Simulation summary

Formula & Space group & Case & Functional & Remark & Defect formation energy [eV] \\
\hline
BaTiO$_{3}$ & #38 & neutral Ti-site vacancy, relative to the pure elements, supercell of 30 atoms & AM05 & doubtful: it includes the strain energy of another functional's geometry & 14.44 \\
InGaAl2N4 & P-42m & F_{i} (q = 0) defect, 32-atom supercell, referenced to the pure elements & revPBE & doubtful: it includes the strain energy of another functional's geometry & 1.11 \\